Y3InO6 (R-3, No. 148) was studied in Boltzmann equation in the hybrid HSE06, where its off-diagonal share of the lattice thermal conductivity at room temperature in an HSE06 BTE calculation equals 4.78 %, its anisotropy factor κ_lat(max)/κ_lat(min) at room temperature from the BTE with the HSE06 hybrid functional equals 1.06, its LTC in the most thermally resistive direction at room temperature from the phonon Boltzmann equation at the HSE06 level equals 11.32 W m-1 K-1, its average phonon broadening relative to mode frequency at room temperature from the BTE with the HSE06 hybrid functional equals 1.59 % and its orientation-averaged phonon thermal conductivity at room temperature calculated with the HSE06 hybrid functional equals 11.78 W m-1 K-1. A (20-1) slab of Rb2OsO2F4 (C2/m, No. 12) was studied in r2SCAN+rVV10, where its E_surf equals 0.3 J m-2. BaCu2O2 (I41/amd, No. 141) (temperature: 150, mass of: Cu, mass: 16.0) was studied in Boltzmann equation in the hybrid HSE06, with Cu's mass set to 16, where its average lattice thermal conductivity at 150 K from the Boltzmann transport equation (HSE06, mass of one element changed) equals 6.41 W m-1 K-1, its average κL without isotope scattering at 150 K (HSE06 BTE, one element's mass modified) equals 6.55 W m-1 K-1, its mean relative phonon linewidth at 150 K (BTE, HSE06, one element's mass changed) equals 2.69 %, its relative coherence contribution to the lattice thermal conductivity at 150 K (BTE, HSE06, mass of one element modified) equals 4.16 %, its Γ_4ph/Γ_total of heat-carrying modes (150 K, BTE, HSE06, modified mass for one element) equals 12.8 % and its MFP above which phonons carry half of the heat at 150 K (HSE06 Boltzmann transport, mass of one element altered) equals 45.0 nm. Within HSEsol, LiNbO3-type MgSnO3 is found to have a calculated min. direct gap of 4.47 eV, a density of 5.85 g/cm^3 and a signed distance to the hull of all other phases (positive above) of 5 meV/atom. Within r2SCAN meta-GGA, Pb3SiO8 (P3221, No. 154) is found to have a density of 8.59 g/cm^3, a signed distance to the hull of all other phases (positive above) of 217 meV/atom and a cohesive energy (E_coh) of 4.25 eV/atom. Within HSE06 hybrid DFT, Cu2ZnSiSe3S (P1) is found to have a calculated energy gap of 2.2 eV. Within HSE06 hybrid DFT, ordered ZnTe0.25S0.75 (R3m, No. 160) is found to have a calculated min. direct gap of 1.14 eV, a density of 4.56 g/cm^3 and a signed distance to the hull of all other phases (positive above) of 61 meV/atom. Within HSE06 hybrid DFT, ZnInGaO4 (R3m, No. 160) is found to have a volume of 12 Å³ per atom. Within r2SCAN+rVV10, Th3Sb2As2 (I213) is found to have a volume of 27 Å³ per atom. Within r2SCAN meta-GGA, Y4Co3Cu (Pmm2, No. 25) is found to have a density of 5.87 g/cm^3, a signed distance to the hull of all other phases (positive above) of 54 meV/atom, a cohesive energy (E_coh) of 4.41 eV/atom and a total density of states (TDOS) at EF of 0.56 per eV per atom. LaY3Se4 (R-3m, No. 166) was studied in r2SCAN meta-GGA, where its ħω_p (r²SCAN) equals 5.47 eV, its ρ(300 K) for 8 nm × 8 nm wire from r2SCAN equals 48.8 μΩ-cm, its electron-phonon resistivity at 77 K in the Ziman approximation equals 7.24 μΩ-cm, its electron transport lifetime τtr at room temperature (Drude model, r2SCAN) equals 4.6 fs, its temperature coefficient of resistivity (TCR) due to electron-phonon scattering at room temperature, calculated with r2SCAN equals 0.345 % per K and its resistivity ratio of the least conductive to the most conductive direction at the r2SCAN level equals 1.11. Within r2SCAN meta-GGA, the (001) surface of Ca2Co2GeN (Immm) is found to have an E_surf of 0.9 J m-2. Within r2SCAN+rVV10, SrCaSn (Pnma, No. 62) (temperature: 750) is found to have a lattice contribution to the thermal conductivity at 750 K, maximized over direction (Boltzmann equation, r2SCAN functional) of 0.94 W m-1 K-1, an isotopically pure average lattice thermal conductivity at 750 K (r2SCAN, BTE) of 0.87 W m-1 K-1, a r2SCAN BTE 4ph share of heat-carrying phonon scattering at T = 750 K of 20.0 %, a Λ at κ_cum/κL = 0.5 (r2SCAN phonon BTE, 750 K) of 10.2 nm, a κL along a at 750 K (BTE, r2SCAN) of 0.80 W m-1 K-1 and a κL along b at 750 K (r2SCAN, phonon BTE) of 0.94 W m-1 K-1. Cs4BaF6 (R-3c, No. 167) was studied in HSE06, on the structure from r2SCAN, of the electrons alone, at long wavelengths, where its birefringence Δn calculated with HSE06 equals 0.015 and its refractive index n (HSE06) equals 1.478. HfCuSiAs (P4/nmm, No. 129) was studied in isotropic Eliashberg theory in r2SCAN, where its superconducting critical temperature Tc (isotropic Migdal–Eliashberg, r2SCAN) equals 0.0 K. Y3VO6 (R-3, No. 148) was studied in HSE06, on the structure from r2SCAN+U, of the electrons alone, at long wavelengths, where its optical anisotropy Δn equals 0.033 and its real part of the refractive index equals 1.953.